When tetragonal Zr-Pd-Al compound Zr6PdAl in I4/mmm, #139 is calculated with DFT-r2SCAN, the Bader partial charge averaged over Zr sites is 0.39 e, the Bader partial charge averaged over Pd sites is -1.60 e and the Bader partial charge averaged over Al sites is -0.76 e.
We ran DFT-r2SCAN on orthorhombic Sc-Mg-Co compound Sc7Mg2Co2 in Imm2, #44 and found that its Co local moment is 0.90 μB.